| Formula | Space group | Theory | Mean nearest-neighbor distance dNN(Br) [Å] |
|---|---|---|---|
| niobium bromide (NbBr₄) | C2/m, No. 12 | PBE+D3(BJ) | 2.553 |